Calculated properties

When a single Mg adatom at a B step (with a triangular microfacet) of Ti(0001) is calculated with transition-state theory on RPBE with PBEsol's prefactor (remark: the same calculation in r2SCAN+rVV10 missed its lab check on barriers), the k_edge per path for hopping along the step foot (T = 25 °C) is 6e+10 s⁻¹ and the k_edge per path for hopping along the step foot (T = 100 °C) is 1.3e+11 s⁻¹.
We ran transition-state theory on r²SCAN+rVV10 on a single Cu atom adsorbed at an A-type, square-microfaceted step of Os(0001) (remark: this method missed its lab check on barriers) and found that its k_edge per path for hopping along the step foot (T = 25 °C) is 27 s⁻¹, its k_edge per path for hopping along the step foot (T = 100 °C) is 5300 s⁻¹, its k_edge per path for hopping along the step foot (T = 250 °C) is 2.2e+06 s⁻¹ and its k_edge per path for hopping along the step foot (T = 400 °C) is 6e+07 s⁻¹.
We ran transition-state theory on PBEsol with r²SCAN+rVV10's prefactor on a lone Fe adatom at a step of Pt(100) whose edge runs along a close-packed row (remark: the same calculation in r2SCAN+rVV10 missed its lab check on barriers) and found that its k_edge per path for hopping along the step foot (T = 25 °C) is 0.016 s⁻¹, its k_edge per path for hopping along the step foot (T = 100 °C) is 13 s⁻¹, its k_edge per path for hopping along the step foot (T = 250 °C) is 29000 s⁻¹ and its k_edge per path for hopping along the step foot (T = 400 °C) is 2.1e+06 s⁻¹.
We ran transition-state theory on r²SCAN+rVV10 with PBEsol's prefactor on a single Ag adatom at a B step (with a triangular microfacet) of Rh(111) (remark: this method missed its lab check on barriers; the slab's magnetism may be an artefact) and found that its k_edge per path for hopping along the step foot (T = 25 °C) is 150000 s⁻¹, its k_edge per path for hopping along the step foot (T = 100 °C) is 3.9e+06 s⁻¹, its k_edge per path for hopping along the step foot (T = 250 °C) is 1.7e+08 s⁻¹ and its k_edge per path for hopping along the step foot (T = 400 °C) is 1.3e+09 s⁻¹.
When a single Ni adatom at a B step (with a triangular microfacet) of Au(111) is calculated with transition-state theory on RPBE with r²SCAN+rVV10's prefactor (remark: the same calculation in r2SCAN+rVV10 missed its lab check on barriers; the adatom is metastable, as it's lower once it enters or rearranges the surface), the k_edge per path for hopping along the step foot (T = 25 °C) is 2.7e+07 s⁻¹, the k_edge per path for hopping along the step foot (T = 100 °C) is 2.6e+08 s⁻¹, the k_edge per path for hopping along the step foot (T = 250 °C) is 3.6e+09 s⁻¹ and the k_edge per path for hopping along the step foot (T = 400 °C) is 1.5e+10 s⁻¹.
We ran transition-state theory on PBEsol on a single Nb atom adsorbed at an A-type, square-microfaceted step of Ru(0001) (remark: the same calculation in r2SCAN+rVV10 missed its lab check on barriers) and found that its k_edge per path for hopping along the step foot (T = 25 °C) is 0.0020 s⁻¹, its k_edge per path for hopping along the step foot (T = 100 °C) is 2.4 s⁻¹, its k_edge per path for hopping along the step foot (T = 250 °C) is 7900 s⁻¹ and its k_edge per path for hopping along the step foot (T = 400 °C) is 700000 s⁻¹.
We ran transition-state theory on r²SCAN+rVV10 on a single Al adatom at a B step (with a triangular microfacet), with Ta in every second site of its edge, of Al(111) (remark: this method missed its lab check on barriers; the added element's arrangement is assumed; the prefactor is assumed, and may be tenfold off) and found that its k_edge per path for hopping along the step foot (T = 25 °C) is 46000 s⁻¹, its k_edge per path for hopping along the step foot (T = 100 °C) is 1.7e+06 s⁻¹, its k_edge per path for hopping along the step foot (T = 250 °C) is 1e+08 s⁻¹ and its k_edge per path for hopping along the step foot (T = 400 °C) is 9.8e+08 s⁻¹.
We ran transition-state theory on RPBE with r²SCAN+rVV10's prefactor on a single Au adatom at an A step (with a square microfacet) of Mg(0001) (remark: the same calculation in r2SCAN+rVV10 missed its lab check on barriers; the adatom is metastable, as it's lower once it enters or rearranges the surface) and found that its k_edge per path for hopping along the step foot (T = 25 °C) is 56000 s⁻¹, its k_edge per path for hopping along the step foot (T = 100 °C) is 1.9e+06 s⁻¹, its k_edge per path for hopping along the step foot (T = 250 °C) is 1e+08 s⁻¹ and its k_edge per path for hopping along the step foot (T = 400 °C) is 9.6e+08 s⁻¹.
We ran transition-state theory on r²SCAN+rVV10 with PBEsol's prefactor on isolated Ta(ads) at step B (triangular microfacet) of Hf(0001) (remark: this method missed its lab check on barriers; the adatom is metastable, as it's lower once it enters or rearranges the surface; the slab's magnetism may be an artefact; only a scale, as the barrier is under 3 kT) and found that its k_edge per path for hopping along the step foot (T = 400 °C) is 1.5e+11 s⁻¹.
We ran transition-state theory on RPBE with r²SCAN+rVV10's prefactor on isolated Sn(ads) at step B (triangular microfacet) of Zn(0001) (remark: the same calculation in r2SCAN+rVV10 missed its lab check on barriers) and found that its k_edge per path for hopping along the step foot (T = 25 °C) is 2e+09 s⁻¹, its k_edge per path for hopping along the step foot (T = 100 °C) is 7.3e+09 s⁻¹ and its k_edge per path for hopping along the step foot (T = 250 °C) is 3.3e+10 s⁻¹.
We ran transition-state theory on r²SCAN+rVV10 with RPBE's prefactor on a single Ag adatom at a close-packed step of fcc Co(100) (remark: this method missed its lab check on barriers) and found that its k_edge per path for hopping along the step foot (T = 25 °C) is 2.3e+09 s⁻¹, its k_edge per path for hopping along the step foot (T = 100 °C) is 8.8e+09 s⁻¹ and its k_edge per path for hopping along the step foot (T = 250 °C) is 4e+10 s⁻¹.
We ran transition-state theory on PBEsol with r²SCAN+rVV10's prefactor on a single Cr adatom at a close-packed step of Ir(100) (remark: the same calculation in r2SCAN+rVV10 missed its lab check on barriers) and found that its k_edge per path for hopping along the step foot (T = 25 °C) is 0.39 s⁻¹, its k_edge per path for hopping along the step foot (T = 100 °C) is 170 s⁻¹, its k_edge per path for hopping along the step foot (T = 250 °C) is 180000 s⁻¹ and its k_edge per path for hopping along the step foot (T = 400 °C) is 8.6e+06 s⁻¹.
When a single Cr atom adsorbed at an A-type, square-microfaceted step of Cu(111) is calculated with transition-state theory on r²SCAN+rVV10 (remark: this method missed its lab check on barriers), the k_edge per path for hopping along the step foot (T = 25 °C) is 1.5e+09 s⁻¹, the k_edge per path for hopping along the step foot (T = 100 °C) is 7.1e+09 s⁻¹, the k_edge per path for hopping along the step foot (T = 250 °C) is 4e+10 s⁻¹ and the k_edge per path for hopping along the step foot (T = 400 °C) is 1e+11 s⁻¹.
We ran transition-state theory on r²SCAN+rVV10 with PBEsol's prefactor on isolated Sn(ads) at step B (triangular microfacet) of Pd(111) (remark: this method missed its lab check on barriers; the slab's magnetism may be an artefact) and found that its k_edge per path for hopping along the step foot (T = 25 °C) is 17000 s⁻¹, its k_edge per path for hopping along the step foot (T = 100 °C) is 720000 s⁻¹, its k_edge per path for hopping along the step foot (T = 250 °C) is 5e+07 s⁻¹ and its k_edge per path for hopping along the step foot (T = 400 °C) is 5.2e+08 s⁻¹.
We ran transition-state theory on PBEsol on a lone Fe adatom at a step of V(110) whose edge runs along a close-packed row (remark: the same calculation in r2SCAN+rVV10 missed its lab check on barriers; the adatom is metastable, as it's lower once it enters or rearranges the surface; functionals disagree on its spin) and found that its k_edge per path for hopping along the step foot (T = 25 °C) is 3.4e+07 s⁻¹, its k_edge per path for hopping along the step foot (T = 100 °C) is 3.7e+08 s⁻¹, its k_edge per path for hopping along the step foot (T = 250 °C) is 5.4e+09 s⁻¹ and its k_edge per path for hopping along the step foot (T = 400 °C) is 2.4e+10 s⁻¹.